gas-phase dissociative ionization e⁻ + Ti(OtBu)2 → Ti(OtBu)⁺ (rearranged) + OtBu + 2 e⁻; B2GP-PLYP-D3(BJ)//ωB97X-D3(BJ) (remark: not checked against measurements); thermochemical threshold energy at 0 K: 11.29 eV
Ge(100)-(2×1), with one H on each dimer atom, band of the bend of GeH bonded to three Ge (6 modes per cell) at the reacting site after the step Ge-H* + Hf(NMe2)4 → Ge-Hf(NMe2)3* + HNMe2, 1.3 nm² cell; rev-vdW-DF2 (remark: not checked against measurements; the product may have lower forms); infrared intensity (per cell, field normal to the surface): 1.4 km/mol
aqueous oxidation of the Si-Si bond of Si(SiH3)(NH2)(OH)-SiH3 (a cluster model of silicon with nitrogen) by peracetic acid, stepwise oxidation mechanism, 3 additional explicit waters, etchant concentration 1 mol/L; ωB97M-V/SMD//B3LYP-D4 (remark: this method missed its lab check); Gibbs energy barrier at 25 °C (largest rise from the reactants or any minimum reached first): 42.3 kJ/mol; log10 of the Eyring rate per bond in s⁻¹ (25 °C, 1 mol/L of etchant): 5.4; log10 of the second-order Eyring rate constant per bond in L mol⁻¹ s⁻¹ (25 °C, dilute limit): 5.4
amorphous mixed oxide of indium, gallium and zinc in the atomic proportions 3:1:2, In atom (bonded to 6 O; 3.39 Å from the defect) at an O vacancy holding two H (charge 0; as two H on metals; the missing O was bonded to 2 In and 1 Ga; nearest metals Ga at 1.8 Å, In at 2.1 Å, In at 2.4 Å, Ga at 3.4 Å and Zn at 3.5 Å); r2SCAN (remark: not checked against measurements; a learned potential made the glass; with the core hole its sign may differ); initial-state In 1s binding-energy shift (relative to its element's mean in the defect-free film): 0.10 eV; initial-state In 1s binding-energy shift (relative to the same atom without the defect): -0.07 eV
acidic hydrolysis of SiF3-OH at the Si-O bond by H3O⁺ in aqueous solution, 1 M etchant, 3 more waters treated explicitly, associative channel; DLPNO-CCSD(T)/CBS//B3LYP-D4 plus ωB97M-V/SMD solvation (remark: this method missed its lab check; probably too high, as the hydronium must stay beside the bond); Gibbs energy of the reactant complex relative to the separated reactants (25 °C): 32.4 kJ/mol; Gibbs energy of the first transition state relative to the separated reactants (Si-O forms, 25 °C): 59.8 kJ/mol; Gibbs energy of the first intermediate relative to the separated reactants (adduct, 25 °C): 53.0 kJ/mol; Gibbs energy of the second transition state relative to the separated reactants (2 H transfers, 25 °C): 82.4 kJ/mol; Gibbs energy of the second intermediate relative to the separated reactants (adduct, 25 °C): 52.5 kJ/mol; Gibbs energy of the third transition state relative to the separated reactants (Si-O breaks, 25 °C): 61.2 kJ/mol
gallium arsenide, Si–vacancy complex (Si_As–V_As), defect charge of 0; r2SCAN; Bader charge of Ga (one atom 4.2 Å from the defect's centre): 0.51 e; Bader charge of As (one atom 4.4 Å from the defect's centre): -0.66 e; Bader charge of As (one atom 4.5 Å from the defect's centre): -0.66 e; Bader charge of As (one atom 5.1 Å from the defect's centre): -0.64 e; Bader charge of As (one atom 5.2 Å from the defect's centre): -0.66 e; Bader charge of As (mean over 4 atoms 5.3 Å from the defect's centre): -0.67 e
thermal ALD of IrSi on Si-terminated IrSi(011) (axes b < a < c) from IrCp(CO)2, then SiH2Cl2, doses: 10 Pa for 2 s then 100 Pa for 10 s, with 5 s purges; a mean-field microkinetic model on optB88-vdW//rev-vdW-DF2 (worse than guessing on published processes) (remark: this model missed its lab check; growth from the precursor alone may be false; the precursor already loosens a ligand as it lands; the model has no sink for the precursor's carbon, so any that stays limits growth; some by-products' volatility is assumed; no growth of IrSi, with solid C favoured; that may be false, as this functional puts deposition too far uphill; not yet steady); net Ir growth per cycle (200 °C): 0.0082 atoms/nm²; net Si growth per cycle (200 °C): 0.0083 atoms/nm²
a-InGaZnO4 obtained at a quenching rate of 3 K ps⁻¹, Ga atom (bonded to 4 O; 4.00 Å from the defect) at an O vacancy holding one H (charge -1; as H on metal; the missing O was bonded to 2 In and 1 Ga; nearest metals Ga at 1.5 Å, In at 1.8 Å, In at 2.3 Å, Zn at 3.1 Å and Zn at 3.2 Å); r2SCAN (remark: not checked against measurements; a learned potential made the glass; it may ionize in a larger cell; metals trap two of the electrons, and in HSE06 such forms are almost never as stable as charge +1; without the cell's charged background, about 0.2 eV higher per unit of positive charge; with the core hole its sign may differ); initial-state Ga 1s binding-energy shift (relative to its element's mean in the defect-free film): -0.41 eV; initial-state Ga 1s binding-energy shift (relative to the same atom without the defect): -0.08 eV
aqueous cleavage of the Ti-N bond of Ti(OH)3-NH2 (a cluster model of the oxidised surface of a nitride of Ti) by HO2⁻ (keeping its O-O bond), pathway with the entering group first bound to the metal, at 1 M etchant with 3 more explicit waters; r2SCAN-D4/SMD//B3LYP-D4 (remark: this method missed its lab check; includes the metal's uptake of water; the metal may hold too few waters); Gibbs energy of the reactant complex relative to the separated reactants (25 °C): -44.1 kJ/mol; Gibbs energy of the first transition state relative to the separated reactants (Ti-O forms, 25 °C): -8.5 kJ/mol; Gibbs energy of the intermediate relative to the separated reactants (with the bond whole and a new group other than water on the metal, 25 °C): -52.4 kJ/mol; Gibbs energy of the second transition state relative to the separated reactants (Ti-N breaks, 25 °C): -36.8 kJ/mol; Gibbs energy of the product complex relative to the separated reactants (25 °C): -84.0 kJ/mol
rhombohedral antimony telluride, substitutional B impurity at the Te site, 6c Wyckoff site, 3 Sb neighbors at an average of 3.00 Å, chemical potentials referenced to the elemental phases (Δμi = 0); HSE06 (remark: an unsure finite-size correction; not checked against measurements); formation energy with Fermi level in mid gap: 2.96 eV; most stable charge with Fermi level in mid gap: -2 e; formation energy with Fermi level at valence band top (charge -1): 3.18 eV; formation energy with Fermi level at valence band top (charge -2): 3.39 eV; formation energy with Fermi level at valence band top (charge -3): 3.71 eV
the aqueous cleavage of the Si-H bond of Si(GeH3)2(OH)-H (a cluster model of SiGe) by water, 3 further explicit waters, in pure water, an alternative to the lowest path found, direct path with no adduct; ωB97M-V/SMD//B3LYP-D4 (remark: this method missed its lab check); Gibbs energy barrier at 25 °C (largest rise from the reactants or any minimum reached first): 110.6 kJ/mol
free-standing (112) slab of tetragonal (P42/nmc) ZrO2 with 8 cation layers, indexed in a 3.6 × 3.6 × 5.2 Å basis, double-sided NH3 adsorption, 3 per side per 37 Å² cell; r2SCAN+rVV10 (remark: not checked against measurements; it may have no barrier to the lower form; only metastable); effective coordination number in cation layer 1 (counted from the surface, mean of both faces): 6.2; effective coordination number in cation layer 2 (counted from the surface, mean of both faces): 6.6; effective coordination number in cation layer 3 (counted from the surface, mean of both faces): 6.8; effective coordination number in cation layer 4 (counted from the surface, mean of both faces): 6.6